Simulation summary

Cr8Al3B6 (Cmmm) by r²SCAN (remark: the magnetic order is undecided) -> net spin moment 0.19 μB/atom
Ba(BH4)I (R3m) by r²SCAN -> net spin moment 0.00 μB/atom
C2Na2Pd (P-3m1, #164) by r2SCAN+rVV10 -> net spin moment 0.00 μB/atom
Rb2Tl2V2O7 (P-3m1) by r²SCAN -> net spin moment 0.00 μB/atom
Br2Cl4Rb2Te (I4/m, #87) by r2SCAN+rVV10 -> net spin moment 0.00 μB/atom
AsNaSrTe3 (P1, #1) by r2SCAN+rVV10 -> net spin moment 0.00 μB/atom
GaGeTe3 (R-3, #148) by r2SCAN+rVV10 -> net spin moment 0.00 μB/atom
Pt4Re (I4/m, #87) by r²SCAN -> net spin moment 0.00 μB/atom
As2O3Te2Cl8 (I41/amd) by r2SCAN+rVV10 -> net spin moment 0.00 μB/atom
LiPd2Ti (Fm-3m, #225) by r²SCAN -> net spin moment 0.00 μB/atom
Ca2ISi2 (R-3m, #166) by r2SCAN+rVV10 -> net spin moment 0.00 μB/atom
As2CoMn (P-3m1, #164) by r²SCAN -> net spin moment 1.07 μB/atom
Cs2RbBiF6 (Fm-3m) by r²SCAN -> net spin moment 0.00 μB/atom
Mg2S2Se3Zr2 (P-3m1, #164) by PBE -> net spin moment 0.00 μB/atom
LaTc2Ga2C (P4/mmm) by r²SCAN -> net spin moment 0.00 μB/atom
B2BiO6Sm (P-1, #2) by r²SCAN (remark: 4f moments left out) -> net spin moment 0.00 μB/atom